First-principles data

compound  symmetry  system  theory  surface energy σ [J m⁻²]
MnFeF5  C2/c  (110) surface  r²SCAN+U  0.53